H6ThTi2 (R3, no. 146), element: H by r2SCAN → field gradient Vzz at H 0.48 10²¹ V/m², asymmetry η of the gradient at H 0.00, quadrupole coupling of ²H 0.033 MHz, frequency of ²H's highest NQR line 0.025 MHz